{"formula": "tetragonal LaNO4", "sg": "I41/amd, No. 141", "case": "(110) facet, 10.0 Å thick", "xc": "PBE0@PBE", "calculated lowest direct bandgap [eV]": 6.063}
{"formula": "monoclinic LaCu2InO4", "sg": "C2/m, No. 12", "xc": "HSE06", "calculated lowest direct bandgap [eV]": 2.450}
{"formula": "alpha-magnesium dichloride", "xc": "HSE06@PBE", "calculated lowest direct bandgap [eV]": 6.933, "experiment": "band gap 9.2 eV"}
{"formula": "tetragonal MgAs2O6", "sg": "P42/mnm, No. 136", "case": "(100) facet, 4.5 Å thick", "xc": "HSE06@PBE", "calculated lowest direct bandgap [eV]": 4.310}
{"formula": "Cd2SeTe", "sg": "R3m", "case": "(11-20) surface, 6.7 Å film", "xc": "HSE06@PBE", "calculated lowest direct bandgap [eV]": 2.147}
{"formula": "trigonal ScGe2SbSe5", "sg": "P3m1, No. 156", "xc": "LDA", "calculated lowest direct bandgap [eV]": 0.700}
{"formula": "B4N2PAs", "sg": "P3m1", "case": "(11-20) surface, 7.4 Å film", "xc": "PBE", "remark": "doubtful: the cells may differ in a second way, such as a distortion that only some of them made, so their differences needn't come from the stated change", "calculated lowest direct bandgap [eV]": 0.853}
{"formula": "monoclinic GaAl3As3Sb", "sg": "Cm, No. 8", "case": "(010) facet, 4.1 Å thick", "xc": "LDA", "calculated lowest direct bandgap [eV]": 1.727}